DFT results

Compound  Method  Remark  Permeation barrier through the sheet from the upper side, relative to the adsorption site where the atom lands [eV]  Activation energy for passing through the sheet from below, starting from the landing site [eV]
single Sn atom on Te-deficient freestanding monolayer 1H-MoTe2, one Te atom removed from the top surface  HSE06+rVV10 on r2SCAN+rVV10 geometries  not checked against measurements; assumes that the spin changes freely  4.34  1.91